Crystal & Symmetry & System & Theory & Remark & Result \\
\hline
Ba2VS4 & P21/m & Nb substituting for V, 1 in 4 & DFT-PBEsol & - & electronic density of states near the Fermi level (within about 0.4 eV) 0.411 states/eV per atom; spin polarisation near the Fermi level 74.03 %; total spin magnetic moment of the cell 4 μ_B; maximum spin magnetic moment on a single atom 1.067 μ_B \\
AlGa$_{9}$Mg$_{2}$ & No. 123 & Si$_\text{Ga}$ center (site 1 of 4), 1 of 18 replaced & GAM & doubtful: it relaxed to a cell whose proportions differ from the given one's by over 8% & electronic density of states near the Fermi level (within about 0.4 eV) 0.357 states/eV per atom \\
SnTe$_{2}$ & No. 164 & Sn$_\text{Te}^{×}$ center, 27-atom host supercell & r2SCAN+D3(BJ) & - & mean outward NN displacement Δr around the defect -0.053 angstrom; largest host-atom relaxation distance 0.109 angstrom \\
Nb$_{5}$B$_{2}$As & No. 69 & V$_\text{B}^{×}$ center, 32-atom host supercell & r2SCAN+SOC & - & electronic density of states near the Fermi level (within about 0.4 eV) 0.376 states/eV per atom \\
Ti2Sb2TeSe & Imm2 & - & r2SCAN+rVV10 & - & electronic density of states near the Fermi level (within about 0.4 eV) 0.276 states/eV per atom \\
In$_{2}$AgAu$_{2}$ & No. 59 & V$_\text{In}^{×}$ center (10-fold site), 30-atom host supercell & DFT-HSE06 & - & electronic density of states near the Fermi level (within about 0.4 eV) 0.295 states/eV per atom \\
GaAgTe$_{2}$ & No. 160 & - & MVS & doubtful: the average over energy may be far from the value at the Fermi level itself, and can even change the other way & electronic density of states near the Fermi level (within about 0.4 eV) 0.146 states/eV per atom \\
Tl$_{2}$PdNaF$_{6}$ & No. 139 & - & PET-MAD-S 1.6 (machine-learned potential) & - & cell volume per atom 15.6 Å^3/atom \\
CaZr2Pd9 & P4/mmm & neutral Zr vacancy, 24-atom cell, from the pure elements & r2SCAN+SOC & doubtful: it includes the strain energy of another functional's geometry & ΔE$_{f}$ 5.14 eV \\
Au$_{5}$La & No. 191 & - & r2SCAN+SOC & - & electronic density of states near the Fermi level (within about 0.4 eV) 0.510 states/eV per atom \\
NiCa$_{2}$ & No. 2 & - & vdW-DF-cx & - & theoretical VBM–CBM gap 0.00 eV \\
La$_{3}$Te$_{4}$ & No. 220 & Br$_\text{Te}$ center, 1 of 16 replaced & optPBE-vdW & doubtful: it includes the strain energy of another functional's geometry & substitution energy -0.23 eV \\